We ran rev-vdW-DF2 on solid Al2(C8H20N3)H5 (C8H20N3 has SMILES CN(C)CC[N-]CCN(C)C) (molecular crystal, P212121, Z = 4 (primitive cell)) (remark: this method missed its lab check on differences between like compounds; this functional's sublimation energies depend on the pseudopotentials) and found that its sublimation energy excluding zero-point and thermal contributions is 117.5 kJ/mol, its heat of sublimation at 298 K (approximated as static energy − 2RT) is 112.6 kJ/mol, its negative of the intermolecular lattice energy is 124.7 kJ/mol and its energy change on relaxing an isolated molecule from its crystal geometry is -7.1 kJ/mol. We ran r2SCAN+rVV10//rev-vdW-DF2 on the sublimation Cu4(C3H9O3P)4(O2CCF3)4(s) → Cu4(C3H9O3P)4(O2CCF3)4(g) (C3H9O3P has SMILES COP(OC)OC) (molecular crystal, SG P-1, 2 f.u./primitive cell, disordered structure treated as ordered) (remark: the same calculation in rev-vdW-DF2 missed its lab check on differences between like compounds) and found that its sublimation energy excluding zero-point and thermal contributions is 252.0 kJ/mol and its Δ_subH at 298 K is 245.2 kJ/mol. When solid Rh(C8H8)(C5H5) (C8H8 has SMILES C1=CC=CC=CC=C1) (molecular crystal, P21/c symmetry, primitive-cell Z = 4, hypothetical structure with the Co analogue as template) is calculated with rev-vdW-DF2 (remark: this method missed its lab check on differences between like compounds; this functional's sublimation energies depend on the pseudopotentials), the sublimation energy excluding zero-point and thermal contributions is 98.4 kJ/mol, the heat of sublimation at 298 K (approximated as static energy − 2RT) is 93.4 kJ/mol, the negative of the intermolecular lattice energy is 99.2 kJ/mol and the energy change on relaxing an isolated molecule from its crystal geometry is -0.8 kJ/mol. We ran r2SCAN+rVV10//rev-vdW-DF2 on solid Ti(C13H15)(C7H7) (C13H15 has SMILES CC(C)(C)[c-]1ccc2ccccc21, C7H7 has SMILES C1=CC=C[CH-]C=C1) (molecular crystal, P21/c symmetry, primitive-cell Z = 4, hypothetical structure with the Zr analogue as template) (remark: the same calculation in rev-vdW-DF2 missed its lab check on differences between like compounds) and found that its sublimation energy excluding zero-point and thermal contributions is 135.0 kJ/mol and its heat of sublimation at 298 K (approximated as static energy − 2RT) is 130.0 kJ/mol. When the sublimation 1/2 Zn2(C6H10NS2)4(s) → ZnC12H20N2S4(g) (C6H10NS2 has SMILES S=C([S-])N1CCCCC1) (molecular crystal in the P-1 structure, primitive cell of 1 formula unit) is calculated with PBE0-D4//rev-vdW-DF2 (remark: the same calculation in rev-vdW-DF2 missed its lab check on differences between like compounds), the sublimation energy excluding zero-point and thermal contributions is 159.2 kJ/mol and the heat of sublimation at 298 K (approximated as static energy − 2RT) is 154.2 kJ/mol. We ran r2SCAN-D4//rev-vdW-DF2 on solid Ir(C6H10)(C5H5) (C6H10 has SMILES C=CCCC=C) (molecular crystal, space group Pc, 2 formula units per primitive cell, hypothetical packing copied from the Co analogue, an ordered model of a disordered crystal) (remark: the same calculation in rev-vdW-DF2 missed its lab check on differences between like compounds) and found that its sublimation energy excluding zero-point and thermal contributions is 84.9 kJ/mol, its heat of sublimation at 298 K (approximated as static energy − 2RT) is 79.9 kJ/mol and its van der Waals (D4) contribution to the static-lattice sublimation energy is 55.6 kJ/mol. We ran r2SCAN+rVV10//rev-vdW-DF2 on the sublimation Ga2(OtBu)2(Me)2Cl2(s) → Ga2(OtBu)2(Me)2Cl2(g) (molecular crystal in the P21/c structure, primitive cell of 2 formula units) (remark: the same calculation in rev-vdW-DF2 missed its lab check on differences between like compounds) and found that its sublimation energy excluding zero-point and thermal contributions is 105.7 kJ/mol and its heat of sublimation at 298 K (approximated as static energy − 2RT) is 100.7 kJ/mol. We ran r2SCAN-D4//rev-vdW-DF2 on solid W(C8H10NO)2O2 (C8H10NO has SMILES CC(C)([O-])c1ccccn1) (molecular crystal, space group Pbca, 8 formula units per primitive cell) (remark: the same calculation in rev-vdW-DF2 missed its lab check on differences between like compounds) and found that its sublimation energy excluding zero-point and thermal contributions is 170.6 kJ/mol, its heat of sublimation at 298 K (approximated as static energy − 2RT) is 165.7 kJ/mol and its van der Waals (D4) contribution to the static-lattice sublimation energy is 75.3 kJ/mol. We ran r2SCAN+rVV10//rev-vdW-DF2 on the sublimation 2 ZrCl4(s) → Zr2Cl8(g) (chain structure, space group P2/c, 2 formula units per primitive cell) (remark: the same calculation in rev-vdW-DF2 missed its lab check on differences between like compounds) and found that its sublimation energy excluding zero-point and thermal contributions is 175.9 kJ/mol and its Δ_subH at 298 K is 171.1 kJ/mol. We ran r2SCAN-D4//rev-vdW-DF2 on the sublimation 1/3 Os3(CO)12(s) → OsC4O4(g) (molecular crystal, space group P21/c, 4 formula units per primitive cell) (remark: the same calculation in rev-vdW-DF2 missed its lab check on differences between like compounds) and found that its sublimation energy excluding zero-point and thermal contributions is 196.3 kJ/mol and its Δ_subH at 298 K is 190.1 kJ/mol. When solid C12H26Br2N2Si (SMILES CC1C(C)N(C(C)(C)C)[Si](Br)(Br)N1C(C)(C)C) (molecular crystal, SG P21/c, 4 f.u./primitive cell, disordered structure treated as ordered) is calculated with r2SCAN+rVV10//rev-vdW-DF2 (remark: the same calculation in rev-vdW-DF2 missed its lab check on differences between like compounds), the sublimation energy excluding zero-point and thermal contributions is 101.5 kJ/mol and the heat of sublimation at 298 K (approximated as static energy − 2RT) is 96.5 kJ/mol. We ran rev-vdW-DF2 on the sublimation 1/2 Fe2(C4H14NSi2)4(s) → FeC8H28N2Si4(g) (C4H14NSi2 has SMILES C[SiH](C)[N-][SiH](C)C) (molecular crystal in the P-1 structure, primitive cell of 1 formula unit) (remark: this method missed its lab check on differences between like compounds; the crystal's bond lengths may be wrong, to judge by measurements; this functional's sublimation energies depend on the pseudopotentials) and found that its sublimation energy excluding zero-point and thermal contributions is 189.6 kJ/mol and its heat of sublimation at 298 K (approximated as static energy − 2RT) is 184.7 kJ/mol. We ran rev-vdW-DF2 on solid Fe(PH3)(CO)4 (molecular crystal, space group Cc, 2 formula units per primitive cell) (remark: this method missed its lab check on differences between like compounds; this functional's sublimation energies depend on the pseudopotentials) and found that its sublimation energy excluding zero-point and thermal contributions is 77.6 kJ/mol, its Δ_subH at 298 K is 71.4 kJ/mol, its negative of the intermolecular lattice energy is 79.9 kJ/mol and its energy change on relaxing an isolated molecule from its crystal geometry is -2.3 kJ/mol. We ran PBE0-D4//rev-vdW-DF2 on solid C2H6Cl3NOSi (SMILES CN(C)O[Si](Cl)(Cl)Cl) (molecular crystal in the P21/c structure, primitive cell of 8 formula units) (remark: the same calculation in rev-vdW-DF2 missed its lab check on differences between like compounds) and found that its sublimation energy excluding zero-point and thermal contributions is 62.5 kJ/mol, its heat of sublimation at 298 K (approximated as static energy − 2RT) is 57.5 kJ/mol and its van der Waals (D4) contribution to the static-lattice sublimation energy is 66.3 kJ/mol. When crystalline GeBr4 (molecular crystal, space group Pa-3, 8 formula units per primitive cell) is calculated with r2SCAN+rVV10//rev-vdW-DF2 (remark: the same calculation in rev-vdW-DF2 missed its lab check on differences between like compounds), the sublimation energy excluding zero-point and thermal contributions is 62.8 kJ/mol and the Δ_subH at 298 K is 57.9 kJ/mol. When solid Os(tfac)2(CO)2 (molecular crystal, space group P-1, 2 formula units per primitive cell, hypothetical packing copied from the Ru analogue, an ordered model of a disordered crystal) is calculated with r2SCAN+rVV10//rev-vdW-DF2 (remark: the same calculation in rev-vdW-DF2 missed its lab check on differences between like compounds), the sublimation energy excluding zero-point and thermal contributions is 122.0 kJ/mol and the heat of sublimation at 298 K (approximated as static energy − 2RT) is 117.1 kJ/mol.